We ran PET-OMat-S (machine-learned potential) on KHg₄Bi₃ (P4/mmm) (-1.5% biaxial strain in the (001) plane) and found that its volume is 33.8 Å³/atom. When WPt₃ (P4/mmm) is calculated with r2SCAN meta-GGA, the volume is 15.4 Å³/atom.